When an O atom (bonded to 1 In, 1 Ga and 1 Zn; 3.03 Å from the defect) at an O vacancy holding one H (charge -1; as H on metal; the missing O was bonded to 2 In, 1 Ga and 1 Zn; nearest metals In at 2.1 Å, Ga at 2.1 Å, Zn at 2.2 Å, In at 2.3 Å and Zn at 3.3 Å) in InGaZnO4 in the amorphous state is calculated with HSE06 on r2SCAN geometries (remark: such values missed their lab check; a learned potential made the glass; it may ionize in a larger cell; metals trap two of the electrons, and in HSE06 such forms are almost never as stable as charge +1), the quadrupole coupling C_Q of ¹⁷O is 4.72 MHz.